At the HISS level, a Si dangling bond (backed by three Si, a model of the Pb1 centre) with added SH near the interface of (001) silicon with a Si₄O₅N₂ overlayer (distance from interface 2 into the Si: 1.1 Å) (remark: one site in one model; the site was built around H, so may be tight; a lower structure may be missing; not checked against measurements) shows an E_bind (>0 = bound) relative to free SH•, charge +1 before and after of 1.05 eV, an E_bind (>0 = bound) relative to free SH•, charge 0 before and after of 1.45 eV, a binding energy (positive if bound) relative to a free SH radical (Fermi level at the VBM of Si) of 1.23 eV, a binding energy (positive if bound) relative to a free SH radical (Fermi level at mid-gap of Si) of 1.45 eV and a binding energy (positive if bound) relative to a free SH radical (Fermi level at the CBM of Si) of 1.45 eV.